| Crystal | Symmetry | Functional | Remark | Enthalpy of formation [eV/atom] | experiment |
|---|---|---|---|---|---|
| Ba4 La1 O5 | I4, tetragonal | SevenNet-l3i5 (machine-learned potential) | - | -2.6 | - |
| Ga4N3P | Pm | r2SCAN meta-GGA | - | -0.4 | - |
| Ge1 Mo4 Si2 V1 | I4/mcm, tetragonal | PET-OMat-S (machine-learned potential) | - | -0.3 | - |
| Ag4Zn | C2/m | r2SCAN meta-GGA | - | 0.0 | - |
| ZrTiNi4Si12 | C2/m | DFT-LDA | doubtful: it includes the strain energy of another functional's geometry | -0.4 | - |
| B1 Mg1 Rh3 | Pm-3m, cubic | LAK | - | -0.4 | - |
| Cd2 Cs1 K1 Li2 O4 | Cm, monoclinic | DFT (PBEsol) | - | -1.4 | - |
| Ag14 Au1 Mn1 | P-1, triclinic | r2SCAN meta-GGA | - | 0.0 | - |
| CoAgAl2 | Cmme | MACE-MPA-0 (machine-learned potential) | - | -0.2 | - |
| Ba1 Ca2 Sr1 Te8 | P422, tetragonal | MS0 | - | -1.2 | - |
| Cr2 N5 Ti3 | Immm, orthorhombic | DFT (PBEsol) | - | -1.4 | - |
| Pb1 S2 Sn1 | Pmmn, orthorhombic | DFT (PBEsol) | - | -0.5 | - |
| HfTi3Ir2Al16 | I4mm | r2SCAN meta-GGA | - | -0.5 | - |
| Co4 Fe4 Mn2 Pd1 Pt1 | C2/m, monoclinic | MACE-MPA-0 (machine-learned potential) | - | -0.1 | - |
| Ba1 Bi4 Ca1 Mg4 | Cmmm, orthorhombic | revTPSS | doubtful: it includes the strain energy of another functional's geometry | -0.6 | - |
| Hf1 Mn1 Si2 V1 | C2/m, monoclinic | DFT (PBEsol) | - | -0.5 | - |
| Au5 In1 | P2/m, monoclinic | SevenNet-0 (machine-learned potential) | - | -0.1 | - |
| MgCdZn2S4 | I-42m | HSE06 hybrid DFT | - | -1.0 | - |
| SnCoGe | F-43m | DFT (PBEsol) | - | -0.1 | - |
| Mo3 Si4 Zr2 | P21/c, monoclinic | DFT (PBEsol) | - | -0.8 | - |
| Al5P4Sb | Cm | PET-OMat-S (machine-learned potential) | - | -0.5 | - |
| Mg2C3 | Pnnm | DFT-LDA | - | 0.3 | formation enthalpy = 79.5 kJ/mol (298 K) |
| zircon-type ScPO4 | I41/amd, tetragonal | DFT (PBEsol) | - | -3.0 | - |
| Ba1 Ga1 Zn3 | I4mm, tetragonal | HSE06 hybrid DFT | doubtful: it includes the strain energy of another functional's geometry | -0.3 | - |
| Rb4I3BrF4 | Amm2 | r2SCAN-L | doubtful: it includes the strain energy of another functional's geometry | -1.9 | - |
| Ba1 Cl6 In1 Li1 | P312, trigonal | HSE06 hybrid DFT | - | -1.9 | - |
| Cd1 Ga7 Mg1 | Imm2, orthorhombic | HSE06 hybrid DFT | - | 0.0 | - |
| BaPdGa | P213 | vdW-DF3-opt2 | doubtful: it includes the strain energy of another functional's geometry | -0.7 | - |
| Al2 In1 P2 Sb1 | I-4m2, tetragonal | mBEEF | - | -0.4 | - |
| La1 Si1 | Cmcm, orthorhombic | DFT-LDA | - | -0.8 | La1 Si1 (Pnma): formation enthalpy = -130 kJ/mol (298 K) |
| Hf2ZrTiPd4Ge8 | I4mm | vdW-DF | doubtful: it includes the strain energy of another functional's geometry | -0.3 | - |
| In1 Pt3 | I4/mmm, tetragonal | DFT (PBEsol) | - | -0.3 | - |